Formula; Symmetry; System; Method; Remark; Result
hexagonal Co; No. 194; decohesion at a (0001) layer of selenium atoms substituting for cobalt, 1 Se per 4 primitive in-plane unit cells (planar density 4.78 × 10¹⁴ cm⁻²), electrically neutral cell, fracture plane between layers initially 1.98 Å apart; PBEsol; not checked against measurements; relaxed work of separation W_sep (both surfaces combined) 3.57 J/m^2
cubic TiC; No. 225; brittle cleavage parallel to the (110) crystallographic plane, cleaved between atomic layers 1.53 Å apart, each surface terminated by both Ti and C; r2SCAN; not checked against measurements; "relaxed work of separation W_sep in the 1×1 surface cell (both surfaces combined) 7.81 J/m^2; sum of the unrelaxed surface energies of the two cleavage faces (γ1 + γ2) 8.48 J/m^2; peak tensile stress in unrelaxed cleavage 54.2 GPa; critical opening δc at peak cohesive stress 0.6 Å; rigid W_sep per broken bond 1.75 eV"
TaAl3; I4/mmm; cleavage on the (001) plane, D022 structure, cut between atomic planes 2.12 Å apart, with Al outermost on one side and Ta and Al on the other; RPBE on rescaled r2SCAN geometries; not checked against measurements; "relaxed work of separation W_sep in the 1×1 surface cell (both surfaces combined) 3.74 J/m^2; sum of the unrelaxed surface energies of the two cleavage faces (γ1 + γ2) 3.95 J/m^2; ideal cleavage strength (rigid separation, estimated at the opening where the r2SCAN stress peaks) 26.8 GPa"
cubic Mo; No. 229; brittle cleavage parallel to the (111) crystallographic plane, cut across the 0.91 Å interlayer gap; PBEsol on rescaled r2SCAN geometries; not checked against measurements; "relaxed work of separation W_sep in the 1×1 surface cell (both surfaces combined) 6.69 J/m^2; sum of the unrelaxed surface energies of the two cleavage faces (γ1 + γ2) 7.50 J/m^2; ideal cleavage strength (rigid separation, estimated at the opening where the r2SCAN stress peaks) 43.1 GPa"
cubic Cu; No. 225; decohesion at a (111) layer of iron atoms substituting for copper, 1 Fe per 4 primitive in-plane unit cells (planar density 4.52 × 10¹⁴ cm⁻²), electrically neutral cell, fracture plane between layers initially 2.06 Å apart; r2SCAN; not checked against measurements; relaxed work of separation W_sep (both surfaces combined) 3.17 J/m^2
cubic AlNi; No. 221; brittle cleavage parallel to the (100) crystallographic plane, for a stepped cleave in a cell measuring 2.86 by 5.72 Å; PBEsol on rescaled r2SCAN geometries; "not checked against measurements; may be of another magnetic state"; work of cleavage into two relaxed surfaces with the energetically most favourable structure found at the r2SCAN level 5.12 J/m^2
cubic Al2Pt; No. 225; brittle cleavage parallel to the (110) crystallographic plane, fluorite phase, cleavage across a 2.09 Å interlayer gap, exposing platinum and aluminum on each face; RPBE on rescaled r2SCAN geometries; not checked against measurements; "relaxed work of separation W_sep in the 1×1 surface cell (both surfaces combined) 2.40 J/m^2; sum of the unrelaxed surface energies of the two cleavage faces (γ1 + γ2) 2.48 J/m^2; ideal cleavage strength (rigid separation, estimated at the opening where the r2SCAN stress peaks) 17.6 GPa"
cubic Al2Au; No. 225; brittle cleavage parallel to the (110) crystallographic plane, fluorite phase, cleavage across a 2.12 Å interlayer gap, exposing gold and aluminum on each face; r2SCAN; not checked against measurements; "relaxed work of separation W_sep in the 1×1 surface cell (both surfaces combined) 2.66 J/m^2; sum of the unrelaxed surface energies of the two cleavage faces (γ1 + γ2) 2.67 J/m^2; peak tensile stress in unrelaxed cleavage 18.8 GPa; critical opening δc at peak cohesive stress 0.6 Å; rigid W_sep per broken bond 0.53 eV"